orthorhombic NaLi3H4 (Pmmm), biaxial ε∥ = +1.5%, (100) plane / DFT (PBE) / first-shell Li bond distance (max.) 2.214 Å / strain component in the direction normal to (100) -0.256 %
YLuAl2O6 (P21/c) / HSE06@PBE / calculated bandgap 4.66 eV
orthorhombic AlBP2 (Amm2) / r2SCAN+rVV10 (remark: doubtful: it relaxed to a cell whose proportions differ from the given one's by over 8%) / V/N 19.9 Å³/atom
SnTe, free-standing 2D crystal / hybrid DFT (HSE06) / VBM depth below vacuum 4.08 eV
rhombohedral PbZnTiS4 (R3m) / MACE-MPA-0 (machine-learned potential) (remark: doubtful: it includes the strain energy of another functional's geometry) / formation energy -0.72 eV/atom
orthorhombic Li4CoTl (Fmmm) / DFT (PBE) / net magnetization 0.22 Bohr magnetons per atom
hexagonal MoWCo6 (P-6m2) / DFT (PBEsol) / V/N 11.1 Å³/atom
rhombohedral Ga2Al2Sb3As (R3m), biaxial ε∥ = +1%, (11-20) plane / CHGNet 0.3.0 (machine-learned potential) / V/N 28.1 Å³/atom
orthorhombic WMo (Cmmm) / DFT (PBE) / DOS near EF (about ±0.2 eV) 0.541 states/eV per atom / avg. Fermi velocity vF 7.523 10⁵ m/s / Voigt–Reuss–Hill shear modulus 133.0 GPa / VRH Young's modulus 344.7 GPa / ν (Hill average) 0.296 / vL (polycrystal) 5.610 km s⁻¹
brannerite-type MnV2O6, under biaxial strain of -3% in the (010) plane, other dimensions fixed / DFT (PBEsol) / mean distance to the closest neighbouring atom 1.754 Å / shortest center-to-vertex distance in the Mn coordination polyhedron 1.914 Å / first-shell Mn bond distance (max.) 2.153 Å
InAlO3 (P63/mmc), on the lattice of LuAlO3 / HSE06@PBE / calculated bandgap 3.64 eV
trigonal GeSi3O8 (P312) / DFT (r2SCAN) / volumetric mass density 2.440 g/cm3 / mean distance to the closest neighbouring atom 1.623 Å / a 5.064 Å / lattice parameter c 17.45 Å
cubic Ba2HfRuO6 (Fm-3m) / MACE-MPA-0 (machine-learned potential) / Voigt–Reuss–Hill shear modulus 84.91 GPa / VRH Young's modulus 217.8 GPa / elastic tensor component C11 290.3 GPa / elastic tensor component C12 105.0 GPa / elastic tensor component C44 80.11 GPa / ν (Hill average) 0.282
InOCl, free-standing 2D crystal / DFT (PBE) / VBM depth below vacuum 7.72 eV
rhombohedral LiPtF6 (R-3) / rSCAN / DOS near EF (about ±0.2 eV) 0.974 states/eV per atom
trigonal CoPtNi4Cu2 (P3m1), at 5 gigapascals / DFT (PBE) / net magnetization 0.55 Bohr magnetons per atom
hexagonal Cu3S2Se (P-6m2), -2.4% uniaxial strain parallel to [0001] / DFT-LDA / V/N 16.8 Å³/atom
CrNbSe4, free-standing 2D crystal, both in-plane lattice constants changed by +1.2% / DFT (PBEsol) / workfunction 5.15 eV
cubic GdLaPd4 (F-43m) / DFT (r2SCAN) / highest spin moment of any atom 6.836 μ_B
hexagonal MoWS2Se2 (P-6m2), biaxial ε∥ = +1.5%, (0001) plane / r2SCAN+rVV10 / average electron effective mass 0.41 m0
β-Sb2Te3 (C2/m) / SCAN (remark: doubtful: so small a gap may close between the k-points) / calculated bandgap 0.04 eV; vs experiment: Sb2Te3 (R-3m): band gap = 0.3 eV (300 K)
rhombohedral MnCrTi2O6 (R3) / DFT (PBEsol) (remark: not the ground state) / formation energy -2.48 eV/atom
rhombohedral Hg5S3Se2 (R3m) / PET-MAD-S 1.6+D3(BJ) (machine-learned potential) / elastic tensor component C44 10.04 GPa
tetragonal C5HfN8 (I-4) / PET-OMat-S (machine-learned potential) / min. optical phonon freq. at Γ (imag. as negative) 137.4 cm^-1